Be5Au on BAs(110)
functional: DFT-r2SCAN
energy per unit interface area: 1.18 J m⁻²

Ta2AlC deposited on CdTe(001)
functional: DFT-r2SCAN
energy per unit interface area: 0.53 J m⁻²

YIr deposited on In2AsP(001)
functional: DFT-r2SCAN
energy per unit interface area: -0.38 J m⁻²

LaPd3 deposited on AlP(110)
functional: DFT-r2SCAN
energy per unit interface area: 0.46 J m⁻²

Ni2B deposited on ZnSe(001)
functional: DFT-r2SCAN
energy per unit interface area: 1.84 J m⁻²

HfOs deposited on CdSe(0001)
functional: DFT-r2SCAN
energy per unit interface area: 0.32 J m⁻²

Ag deposited on InAlP2(001)
functional: DFT-r2SCAN
energy per unit interface area: 0.81 J m⁻²

Ho on CdS(0001)
functional: DFT-r2SCAN
energy per unit interface area: -4.02 J m⁻²

LaSn3 on GaN(0001)
functional: DFT-r2SCAN
energy per unit interface area: 0.69 J m⁻²

YIn3 on 3C-SiC(110)
functional: DFT-r2SCAN
energy per unit interface area: 1.75 J m⁻²

Y5Sn3 deposited on diamond(110)
functional: DFT-r2SCAN
energy per unit interface area: 3.66 J m⁻²

Pd3B deposited on ZnO(0001)
functional: DFT-r2SCAN
energy per unit interface area: 1.31 J m⁻²

TiGe2 deposited on InGaAs2(001)
functional: DFT-r2SCAN
energy per unit interface area: 0.92 J m⁻²

PdH deposited on 4H-SiC(0001)
functional: DFT-r2SCAN
energy per unit interface area: -0.18 J m⁻²

Al deposited on AlAs(110)
functional: DFT-r2SCAN
energy per unit interface area: 1.11 J m⁻²

Ti3Pt5 deposited on AlN(000-1)
functional: DFT-r2SCAN
energy per unit interface area: 2.25 J m⁻²

Y5Si3 deposited on 6H-SiC(000-1)
functional: DFT-r2SCAN
energy per unit interface area: 1.48 J m⁻²

V2H on GaN(000-1)
functional: DFT-r2SCAN
energy per unit interface area: -0.31 J m⁻²

WIr3 deposited on ZnO(0001)
functional: DFT-r2SCAN
energy per unit interface area: 2.39 J m⁻²

YGe deposited on Ge(001)
functional: DFT-r2SCAN
energy per unit interface area: 0.64 J m⁻²

Rh3Te2 deposited on O-terminated diamond(001)
functional: DFT-r2SCAN
energy per unit interface area: -1.56 J m⁻²

Zr2Ni on ZnO(0001)
functional: DFT-r2SCAN
energy per unit interface area: -6.78 J m⁻²

Ni2Si deposited on Si(001), with segregated Zn
functional: DFT-r2SCAN
energy per unit interface area: 1.24 J m⁻²

CoSi deposited on Ga2AsSb(001)
functional: DFT-r2SCAN
energy per unit interface area: 1.50 J m⁻²